First-principles data

DFT (PBEsol) gives InCu$_4$Y in F$\bar{4}$3m, no. 216 (r2SCAN-relaxed structure) (remark: its Fermi surface is small, so slight doping could change this greatly) a Sharvin conductance per unit area through the (001) plane of 0.0401 ×10¹⁵ S/m², a Sharvin conductance per unit area through the (110) plane of 0.0418 ×10¹⁵ S/m² and a Sharvin conductance per unit area through the (111) plane of 0.0420 ×10¹⁵ S/m². r2SCAN + T-matrix and Boltzmann transport gives nitrogen at the phosphorus position in zincblende gallium(III) phosphide in F$\bar{4}$3m, no. 216 (charge state 0, 1×10²⁰ defects per cm³) (remark: this method missed its lab check) a ⟨τ$_{ph}$-def⁻¹⟩ at 0.5 THz of 0.0014 ns⁻¹, a ⟨τ$_{ph}$-def⁻¹⟩ at 1 THz of 0.030 ns⁻¹, a ⟨τ$_{ph}$-def⁻¹⟩ at 1.5 THz of 0.25 ns⁻¹, a ⟨τ$_{ph}$-def⁻¹⟩ at 2 THz of 1.4 ns⁻¹ and a ⟨τ$_{ph}$-def⁻¹⟩ at 3 THz of 23 ns⁻¹. ωB97M-V//ωB97X-D3(BJ) gives the gas-phase dissociation Ir(dmae)2 → Ir(dmae) + dmae (dmae: 2-dimethylaminoethoxo) (remark: not checked against measurements) a D_0 of 5.82 eV. DFT (PBEsol) gives layered hexagonal (held flat) AlN with Lu on 16.7% of the cation sites (clamped to the wurtzite phase's (0001) plane at -2% biaxial strain, one quasi-random Al40Lu8N48 cell) (remark: not checked against measurements) an a of 3.150 Å and a c of 4.675 Å. r2SCAN-D4//ωB97X-D3(BJ) gives the removal of OH from gaseous VO(OH)$_2$ to leave VO(OH) (remark: not checked against measurements) a D_0 of 5.11 eV. r2SCAN-D4//ωB97X-D3(BJ) gives the formation of the TaF$_4$(C$_2$H$_4$)⁺/F⁻ ion pair in electron collisions with free TaF$_5$(C$_2$H$_4$) molecules (remark: not checked against measurements) a thermodynamic energy threshold E$_{thr}$ at 0 K of 9.69 eV. LAK on r2SCAN geometries gives an O atom (bonded to 2 In and 1 Ga; 1.91 Å from the defect) at interstitial H (charge +1; as a hydroxyl; nearest metals In at 2.6 Å, Ga at 2.6 Å, In at 2.7 Å, Ga at 2.7 Å and Ga at 3.0 Å) in a-In–Ga–Zn–O with cation ratio In:Ga:Zn = 2:2:1 (remark: such values missed their lab check; a learned potential made the glass) a nuclear quadrupole coupling constant C_Q of ¹⁷O of 3.05 MHz. r2SCAN + SOC gives Pt$_2$Ta in Cmcm, no. 63 (DFT structure at the r2SCAN level, a axis longest and c shortest) a Sharvin conductance per unit area through the (001) plane of 0.511 ×10¹⁵ S/m², a Sharvin conductance per unit area through the (100) plane of 0.378 ×10¹⁵ S/m², a Sharvin conductance per unit area through the (010) plane of 0.470 ×10¹⁵ S/m², a Sharvin conductance per unit area through the (110) plane of 0.461 ×10¹⁵ S/m², a Sharvin conductance per unit area through the (101) plane of 0.488 ×10¹⁵ S/m² and a Sharvin conductance per unit area through the (011) plane of 0.455 ×10¹⁵ S/m². BEEF-vdW on rescaled rev-vdW-DF2 geometries predicts that substitutional I at the Mo site 4.6 Å below the Si-terminated (10$\bar{1}$1) surface of hexagonal MoSi$_2$ (remark: the same calculation in rev-vdW-DF2 missed its lab check on pure metals; metastable, as a structure with a displaced host atom lies lower) has a formation energy of substitutional I on the Mo site relative to HI(g) − 1/2 H$_2$(g) and Mo(s) of 7.69 eV. r2SCAN meta-GGA gives an O atom (bonded to 1 In and 3 Zn; 2.83 Å from the defect) at an O vacancy (charge +2; the missing O was bonded to 2 In and 2 Zn; nearest metals In at 2.2 Å, Zn at 2.3 Å, Zn at 2.4 Å, In at 2.6 Å and Zn at 3.4 Å) in amorphous In-Zn oxide (In:Zn = 1:2) (remark: such values missed their lab check; a learned potential made the glass; includes a lasting rearrangement of the glass) a nuclear quadrupole coupling constant C_Q of ¹⁷O of 2.04 MHz and a η$_Q$ of 0.61. HSE06 on r2SCAN geometries predicts that a Ga atom (neighbours O at 1.83, 1.84, 1.85 and 1.86 Å; nearest metal Ga at 3.01 Å; 6.86 Å from the defect) at an O vacancy holding one H (charge 0; as H on metal; the missing O was bonded to 1 In and 2 Ga; nearest metals Ga at 1.8 Å, In at 2.1 Å, Ga at 2.7 Å, Ga at 3.5 Å and Ga at 3.6 Å) in amorphous indium gallium oxide with an atomic In:Ga ratio of 1:5 (remark: not checked against measurements; a learned potential made the glass; it may ionize in a larger cell; this method's Ga and In couplings were 30 to 70% too small in two measured radicals; the isotropic part lacks core polarization; this form is never the stable one in HSE06) has an a$_{iso}$ for ⁶⁹Ga of 249 MHz, a gallium-69 principal hyperfine value of least magnitude of 244 MHz, an intermediate-magnitude principal value of the ⁶⁹Ga hyperfine tensor of 245 MHz and a principal value of A(⁶⁹Ga) with the largest magnitude of 257 MHz. PBE0-D3(BJ)//ωB97X-D3(BJ) gives the gas-phase dissociative electron attachment e⁻ + AsMe2(NCO) → AsMe(NCO)⁻ + CH3 (remark: not checked against measurements) a thermodynamic energy threshold E$_{thr}$ at 0 K of 1.39 eV.